First-principles data

- Si(110) surface with all other surface sites capped by H, reaction AlCl3(g) → AlCl2* + Cl* (dissociative adsorption) at two bonded surface atoms (bare Si and bare Si), lateral cell area of 1.25 nm²: r2SCAN+rVV10 (remark: this method missed its lab check on barriers; a higher saddle may lie on the way; the saddle covers only a later part of the step) activation energy from the start of the reaction path 0.05 eV, transition-state energy relative to the separated reactants -2.09 eV, backward reaction barrier 0.02 eV
- methyl-terminated amorphous SiO2 with residual OH (2.8 Si-CH3 and 1.4 OH per nm²), a model of SiOCH, reaction EtOH → OEt* + H* (by O-H scission, opening one of the surface's Si-O bonds; EtOH = ethanol), slab cell with a surface area of 1.45 nm²: HSE06-D3(BJ)//r2SCAN+rVV10 (remark: r2SCAN+rVV10 missed its lab check on barriers; one patch of a glass that a learned potential made; the slab may have a lower form) activation energy from the adsorbed state 0.93 eV, transition-state energy relative to the separated reactants 0.15 eV